1. ZnMg$_3$O$_4$(11$\bar{2}$0) surface in R$\bar{3}$m, film thickness 7.5 Å: DFT-PBEsol electron affinity 3.29 eV
2. ZrHfS$_2$Se$_2$ in C2/m, 2D form, 1 monolayer: DFT (LDA) electron affinity 5.54 eV
3. hexagonal GaP(11$\bar{2}$0) surface, film thickness 3.8 Å: optB88-vdW electron affinity 3.88 eV [measured: GaP (F-43m): electron affinity = 4 eV (300 K)]
4. SnGeS$_4$ in P2/m, 2D form, 2-layer slab: PBE0@PBE electron affinity 5.06 eV
5. Ga4TeSeS2 in Cm, sheet, 2 layers: MS2 (remark: doubtful) electron affinity 4.36 eV
6. WSeTe in P6$_3$mc, 2D form, 1 monolayer: DFT (r2SCAN) (remark: doubtful) electron affinity 3.89 eV
7. high-pressure cubic PdF$_2$(001) surface, film thickness 5.3 Å: DFT (r2SCAN) (remark: doubtful: the cells may differ in a second way, such as a distortion that only some of them made, so their differences needn't come from the stated change) electron affinity 6.10 eV
8. Sb$_2$Se$_3$ in Pnma, 2D form, 2-layer slab: PBE+D3(BJ) electron affinity 4.22 eV [measured: Sb2Se3 (Pnma): electron affinity = 4.15 eV]